Calculated properties

Task: estimate the r2SCAN+rVV10 result for Eu₂SeF₂ (P3̄m1, trigonal).
Answer: formation energy -3.39 eV per atom